According to MEAM (force field), hcp Ni in P63/mmc (-2% biaxial strain in the (10-10) plane) has a lowest ω_opt(Γ) (< 0 if imaginary) of 168.8 1/cm.
At the PBEsol level, Cd₃ZnS₂Te₂ in P3m1 shows a lowest ω_opt(Γ) (< 0 if imaginary) of 23.61 1/cm.
At the PBEsol level, Mg2TaS3 in P-3m1 shows a lowest ω_opt(Γ) (< 0 if imaginary) of 110.8 1/cm.
According to EAM (force field), Pd₅Al in Pmmn has a lowest ω_opt(Γ) (< 0 if imaginary) of 55.34 1/cm.
According to PET-OMat-S (machine-learned potential), SrBiCuS2Se in Cmcm has a lowest ω_opt(Γ) (< 0 if imaginary) of 33.30 1/cm.
At the HSE06 level, Sc₂SbSe in R3̄m shows a lowest ω_opt(Γ) (< 0 if imaginary) of 142.1 1/cm.
According to SevenNet-l3i5 (machine-learned potential), CaCdMo₂O₈ in I4̄ has a lowest ω_opt(Γ) (< 0 if imaginary) of 89.97 1/cm.
At the r2SCAN level, ZnIn2Se4 in P-42m shows a lowest ω_opt(Γ) (< 0 if imaginary) of 55.60 1/cm.
At the MACE-MPA-0 (machine-learned potential) level, V₃W₅ in Im3̄m shows a lowest ω_opt(Γ) (< 0 if imaginary) of 141.3 1/cm.
At the PET-OMat-S (machine-learned potential) level, CoPtNi₆Si₈ in Pm shows a lowest ω_opt(Γ) (< 0 if imaginary) of 91.65 1/cm.
According to SevenNet-l3i5 (machine-learned potential), V5ReFe4 in P4/mmm has a lowest ω_opt(Γ) (< 0 if imaginary) of 46.84 1/cm.
At the PET-MAD-S 1.6 (machine-learned potential) level, LiVTe₂ in P6₃/mmc shows a lowest ω_opt(Γ) (< 0 if imaginary) of 36.95 1/cm.
According to SevenNet-l3i5 (machine-learned potential), RbCuGaF₆ in P312 has a lowest ω_opt(Γ) (< 0 if imaginary) of -132.1 1/cm.
According to BEEF-vdW, TaZnIn₂ in P4/mmm has a lowest ω_opt(Γ) (< 0 if imaginary) of 91.66 1/cm.
At the r²SCAN+D3(BJ) level, ScHI₂ in R3m shows a lowest ω_opt(Γ) (< 0 if imaginary) of 77.37 1/cm.
According to PET-OMat-S (machine-learned potential), BaLaSn2O6 in P4/mmm has a lowest ω_opt(Γ) (< 0 if imaginary) of -107.4 1/cm.
At the HSE06 level, CaYLi₂Sn₂ in P3̄m1 shows a lowest ω_opt(Γ) (< 0 if imaginary) of 91.51 1/cm.
At the PET-OMAD-S+D3(BJ) (machine-learned potential) level, C₁₈H₁₀Cl₂N₂O₄ in P2₁/c (pressurized to 6 GPa) shows a lowest ω_opt(Γ) (< 0 if imaginary) of 53.63 1/cm.
At the GFN1-xTB (tight binding) level, GaAl5P5As in P3m1 shows a lowest ω_opt(Γ) (< 0 if imaginary) of 48.02 1/cm.
At the SevenNet-0 (machine-learned potential) level, Pt₂Ni₂Ru₃Rh in I4mm shows a lowest ω_opt(Γ) (< 0 if imaginary) of -88.74 1/cm.
According to PBEsol, MoNi₅Si₆ in P4mm has a lowest ω_opt(Γ) (< 0 if imaginary) of 92.24 1/cm.
According to PET-OMat-S (machine-learned potential), MnNi6Ga in P-6m2 has a lowest ω_opt(Γ) (< 0 if imaginary) of 121.3 1/cm.
According to PBEsol, MgCd₂HgTe₄ in P3m1 has a lowest ω_opt(Γ) (< 0 if imaginary) of 18.38 1/cm.
At the PET-OMAD-S (machine-learned potential) level, GaAl3PSb3 in R3m shows a lowest ω_opt(Γ) (< 0 if imaginary) of 39.79 1/cm.
According to PET-OMat-S (machine-learned potential), Ta₅Ga₂C₃ in R3̄m has a lowest ω_opt(Γ) (< 0 if imaginary) of 52.31 1/cm.
According to MACE-MPA-0 (machine-learned potential), Co₂NiGa in P4/mmm has a lowest ω_opt(Γ) (< 0 if imaginary) of 116.7 1/cm.
According to PBEsol, HfTa₂Ir₃Zn₆ in Cmm2 has a lowest ω_opt(Γ) (< 0 if imaginary) of 67.22 1/cm.
According to SevenNet-l3i5 (machine-learned potential), Ti₂CoAl₃ in R3̄m has a lowest ω_opt(Γ) (< 0 if imaginary) of 59.93 1/cm.
At the PET-OMat-S (machine-learned potential) level, MnCuS₂ in R3̄m shows a lowest ω_opt(Γ) (< 0 if imaginary) of 78.71 1/cm.
According to GFN1-xTB (tight binding), Ga₃Al₂P₄As in R3m has a lowest ω_opt(Γ) (< 0 if imaginary) of 45.85 1/cm.
According to MACE-MPA-0 (machine-learned potential), HfV₂C₂ in Immm has a lowest ω_opt(Γ) (< 0 if imaginary) of 133.2 1/cm.
According to MACE-MPA-0 (machine-learned potential), Sc₂FeCo₃ in R3̄m has a lowest ω_opt(Γ) (< 0 if imaginary) of 134.4 1/cm.